Computed values

[SevenNet-0+D3(BJ) (machine-learned potential)] ordered InTe0.5Se0.5 (space group P-3m1): formation energy from the elements = -0.37 eV per atom
[OFR2] ZnTi3N (space group P63/mmc) (remark: doubtful: it includes the strain energy of another functional's geometry): formation energy from the elements = -0.92 eV per atom
[HSE06+D3(BJ)] Zr3SOSe3Te (space group Cm) (remark: doubtful: it includes the strain energy of another functional's geometry): formation energy from the elements = -1.75 eV per atom
[PET-OMat-S (machine-learned potential)] Pb2AcNaS4 (space group I4/mmm): formation energy from the elements = -1.20 eV per atom
[r²SCAN] BiMgSr2P (space group Cmc21): formation energy from the elements = -1.09 eV per atom
[SevenNet-0 (machine-learned potential)] GaCd2AgSe4 (space group Cm): formation energy from the elements = -0.51 eV per atom
[r²SCAN] YAgTiS4 (space group Imma): formation energy from the elements = -1.53 eV per atom
[HSE06] BaMo2O6 (space group C2/m) (remark: doubtful: it includes the strain energy of another functional's geometry): formation energy from the elements = -2.33 eV per atom
[PBEsol] ordered Al0.125In0.375Ga0.5P0.75Sb0.25 (space group Pm): formation energy from the elements = -0.23 eV per atom
[PET-MAD-S 1.6 (machine-learned potential)] TaTi2HfN4 (space group P3m1): formation energy from the elements = -1.76 eV per atom
[r²SCAN] Cu3SbTe2Se2 (space group C2) (remark: doubtful: it includes the strain energy of another functional's geometry): formation energy from the elements = -0.16 eV per atom
[MS-B86bl] Y2C electride (space group R-3m) (remark: doubtful: it includes the strain energy of another functional's geometry): formation energy from the elements = -0.38 eV per atom